Computed values

IrCp(CO)2 adsorbed on Ir(111) precovered with 7.4 O per nm², lateral cell area: 1.61 nm² by optB88-vdW//rev-vdW-DF2 (remark: the same calculation in rev-vdW-DF2 missed its lab check on clean surfaces; an adsorbate's ring lies on the surface, and has nearly left its metal; it binds differently on the clean surface) => E_ads − E_ads(clean surface), positive if weaker 1.16 eV
MoO2I2 adsorbed on Mo(110) already carrying 3.6 C2H5 adsorbates per square nanometre, lateral cell area: 1.12 nm² by rev-vdW-DF2 (remark: this method missed its lab check on clean surfaces; it may split as it lands) => E_ads − E_ads(clean surface), positive if weaker 1.17 eV
Al(CH3CH(CH2)CH3)3 adsorbed on Al/Ni-terminated NiAl(110) precovered with 6.1 Cl per nm², lateral cell area: 1.64 nm² by RPBE//rev-vdW-DF2 (remark: the same calculation in rev-vdW-DF2 missed its lab check on clean surfaces; the layer rearranges into a higher form than its reference, and a lower one may exist; an adsorbed state may be short-lived; it may split as it lands; the search may have missed a lower arrangement of the layer; it binds differently on the clean surface) => E_ads − E_ads(clean surface), positive if weaker 0.46 eV
CH2CH2OH on Ru(0001) with 1.9 chd nm⁻² preadsorbed, 1.59 nm² cell, chd: 1,3-cyclohexadiene by rev-vdW-DF2 (remark: this method missed its lab check on clean surfaces; the clean surface's cell may differ in width) => E_ads − E_ads(clean surface), positive if weaker 0.25 eV
Co(CH2CHCH2)(CO)3 adsorbed on Co/Si-terminated CoSi(100) precovered with 2.6 CH2CHCH2 per nm², 1.56 nm² cell by r²SCAN+rVV10//rev-vdW-DF2 (remark: the same calculation in rev-vdW-DF2 missed its lab check on clean surfaces; the energy of spin polarization is rev-vdW-DF2's; an adsorbed state may be short-lived; the slab's lower magnetic state isn't used) => E_ads − E_ads(clean surface), positive if weaker 0.41 eV
ScBr3_ad on the Al3Sc(111) facet terminated by both Al and Sc and already bearing CH3 at a surface density of 8.6 nm⁻², lateral cell area: 1.16 nm² by optB88-vdW//rev-vdW-DF2 (remark: the same calculation in rev-vdW-DF2 missed its lab check on clean surfaces; the layer rearranges into a higher form than its reference, and a lower one may exist; it binds differently on the clean surface) => E_ads − E_ads(clean surface), positive if weaker 1.50 eV
Ni(dmap)2 adsorbed on Ni/Si-terminated NiSi(111) precovered with 5.2 Cl per nm², 1.54 nm² cell, dmap: 1-dimethylamino-2-propoxide by RPBE//rev-vdW-DF2 (remark: the same calculation in rev-vdW-DF2 missed its lab check on clean surfaces; the layer rearranges into a higher form than its reference, and a lower one may exist; an adsorbed state may be short-lived; the search may have missed a lower arrangement of the layer) => E_ads − E_ads(clean surface), positive if weaker 3.10 eV
SiH3SiH2 adsorbate on Si-terminated NbSi2(10-12) bearing 6.5 Br atoms nm⁻², lateral cell area: 1.53 nm² by r²SCAN+rVV10//rev-vdW-DF2 (remark: the same calculation in rev-vdW-DF2 missed its lab check on clean surfaces; the surface itself rearranges; the layer rearranges into a higher form than its reference, and a lower one may exist; an adsorbed state may be short-lived; the clean surface was searched harder than the layer) => E_ads − E_ads(clean surface), positive if weaker 1.13 eV
NH3 adsorbed on Rh(211) already carrying 9.4 NH adsorbates per square nanometre, lateral cell area: 1.07 nm² by r²SCAN+rVV10//rev-vdW-DF2 (remark: the same calculation in rev-vdW-DF2 missed its lab check on clean surfaces; the slab's lower magnetic state isn't used; it binds differently on the clean surface) => E_ads − E_ads(clean surface), positive if weaker 0.77 eV
Si atom on Ni-terminated δ-Ni2Si(100) with axes b < a < c and a PF3 precoverage of 2.9 nm⁻², lateral cell area: 1.05 nm² by rev-vdW-DF2 (remark: this method missed its lab check on clean surfaces; the surface itself rearranges) => E_ads − E_ads(clean surface), positive if weaker 0.13 eV
Al(CH3)2 adsorbed on Al-terminated RuAl(100) precovered with 1.9 dmbd per nm², 1.61 nm² cell, dmbd: 2,3-dimethylbutadiene by rev-vdW-DF2 (remark: this method missed its lab check on clean surfaces; the program warned about an electronic state; the clean surface's cell may differ in width) => E_ads − E_ads(clean surface), positive if weaker -0.19 eV
SiH3SiH2 adsorbed on Si-terminated IrSi(011) (axes b < a < c) with 8.9 Cl per nm² adsorbed beforehand, lateral cell area: 1.57 nm² by r²SCAN+rVV10//rev-vdW-DF2 (remark: the same calculation in rev-vdW-DF2 missed its lab check on clean surfaces; an adsorbate has partly split) => E_ads − E_ads(clean surface), positive if weaker 0.94 eV
SiH3CH3* on CsCl-structured RuSi(110), Ru/Si-terminated, precovered with 14.4 Si nm⁻², lateral cell area: 0.97 nm² by rev-vdW-DF2 (remark: this method missed its lab check on clean surfaces; it may split as it lands; it binds differently on the clean surface) => E_ads − E_ads(clean surface), positive if weaker 1.35 eV
TiBr4 adsorbed on Si-terminated C54-TiSi2(111) precovered with 17.6 H per nm², 1.36 nm² cell by optB88-vdW//rev-vdW-DF2 (remark: the same calculation in rev-vdW-DF2 missed its lab check on clean surfaces; the surface itself rearranges; an adsorbed state may be short-lived; the layer has a lower arrangement that the search missed; the search may have missed a lower arrangement of the layer; may include a further rebuilding of the surface; it binds differently on the clean surface) => E_ads − E_ads(clean surface), positive if weaker 0.34 eV
N(CH3)2-precovered (3.6 nm⁻²), Al-terminated Al3Ta(110) with adsorbed Al(CH3)3, lateral cell area: 1.4 nm² by r²SCAN+rVV10//rev-vdW-DF2 (remark: the same calculation in rev-vdW-DF2 missed its lab check on clean surfaces; it may split as it lands; an adsorbed state may be short-lived; it binds differently on the clean surface) => E_ads − E_ads(clean surface), positive if weaker 0.82 eV
Si3H8 adsorbed at 1.3 iPr-amd nm⁻² precoverage on the Si-terminated CoSi2(111) surface, 1.49 nm² cell, iPr-amd: N,N'-diisopropylacetamidinate by rev-vdW-DF2 (remark: this method missed its lab check on clean surfaces; the clean surface's cell may differ in width) => E_ads − E_ads(clean surface), positive if weaker 0.12 eV
WCl5 adsorbed on Si-terminated tetragonal WSi2(112) precovered with 6.4 Cl per nm², 1.24 nm² cell by RPBE//rev-vdW-DF2 (remark: the same calculation in rev-vdW-DF2 missed its lab check on clean surfaces; the surface itself rearranges; the layer has a lower arrangement that the search missed; may include a further rebuilding of the surface; it binds differently on the clean surface) => E_ads − E_ads(clean surface), positive if weaker 1.78 eV
PF3-precovered (3.7 nm⁻²), Si-terminated Mo3Si(110) with adsorbed SiH2I, lateral cell area: 1.35 nm² by rev-vdW-DF2 (remark: this method missed its lab check on clean surfaces; an adsorbed state may be short-lived) => E_ads − E_ads(clean surface), positive if weaker 0.34 eV
SiHCl2 adsorbed on Si-terminated tetragonal MoSi2(112) precovered with 3.6 (Cp) per nm², lateral cell area: 1.65 nm² by optB88-vdW//rev-vdW-DF2 (remark: the same calculation in rev-vdW-DF2 missed its lab check on clean surfaces; the layer rearranges into a higher form than its reference, and a lower one may exist; an adsorbed state may be short-lived; the search may have missed a lower arrangement of the layer; the clean surface's cell may differ in width) => E_ads − E_ads(clean surface), positive if weaker 0.99 eV